First-principles data

Al3In2N4Sb in Cm, #8 / MACE-MPA-0 (machine-learned potential) (remark: doubtful: it relaxed to a cell whose proportions differ from the given one's by over 8%) / formation energy per atom: -0.53 eV atom⁻¹
Al5Ag3 in P4mm, #99 / PET-OMat-S (machine-learned potential) / formation energy per atom: -0.03 eV atom⁻¹
TiPdGe in P-6m2 / LDA (remark: doubtful: it includes the strain energy of another functional's geometry) / formation energy per atom: -0.70 eV atom⁻¹
ordered Cd0.25Mg0.75S0.75Se0.25 in R3m, #160 / r²SCAN+rVV10 / formation energy per atom: -1.41 eV atom⁻¹
Na2TiF6 in P-31m / PET-MAD-S 1.6 (machine-learned potential) / formation energy per atom: -3.48 eV atom⁻¹
TaV in Cmmm, #65 / PBEsol / formation energy per atom: 0.09 eV atom⁻¹
HfSe in P63/mmc, #194 / HSE06 (remark: doubtful: it includes the strain energy of another functional's geometry) / formation energy per atom: -1.21 eV atom⁻¹
In4AsBi3 in P-43m, #215 / r2SCAN / formation energy per atom: -0.13 eV atom⁻¹
ordered AlTa0.5Nb0.5O4 in Imm2, #44 / PBEsol / formation energy per atom: -2.90 eV atom⁻¹
ZnAuCuGeSe4 in I-4, #82 / PBEsol+D3(BJ) (remark: doubtful: it includes the strain energy of another functional's geometry) / formation energy per atom: -0.17 eV atom⁻¹
Al2BaSi2 in P-3m1, #164 / PET-OMat-S (machine-learned potential) / formation energy per atom: -0.26 eV atom⁻¹
Rh6Y2BC in Fm-3m, #225 / PBEsol / formation energy per atom: -0.67 eV atom⁻¹
Zn2Au3Sr in P6/mmm, #191 / r2SCAN / formation energy per atom: -0.50 eV atom⁻¹
LuMg2As2 in P-3m1, #164 / SOGGA / formation energy per atom: -0.76 eV atom⁻¹
MgTaGe in P4/nmm / r2SCAN / formation energy per atom: -0.29 eV atom⁻¹
CuRh2Ti in P4/mmm, #123 / r2SCAN / formation energy per atom: -0.58 eV atom⁻¹
BiSO3F in P21/m, #11 / HSE06 / formation energy per atom: -1.47 eV atom⁻¹
Ti2LaCsO6 in C2/m, #12 / r2SCAN / formation energy per atom: -3.20 eV atom⁻¹
Zr4N in Cmmm / HSE06 / formation energy per atom: -0.79 eV atom⁻¹
BaSr2MgAg2 in I4mm / HSE06 / formation energy per atom: -0.15 eV atom⁻¹
PbGe5 in Imm2, #44 / PBEsol / formation energy per atom: 0.12 eV atom⁻¹
BaTa2O6 in C2/m / LDA / formation energy per atom: -3.31 eV atom⁻¹
PbSnZnBeAs4 in I-4, #82 / revTPSS (remark: doubtful: it includes the strain energy of another functional's geometry) / formation energy per atom: -0.06 eV atom⁻¹
ordered Ba0.5Sr0.5Mg in P4/mmm, #123 / PBEsol / formation energy per atom: -0.06 eV atom⁻¹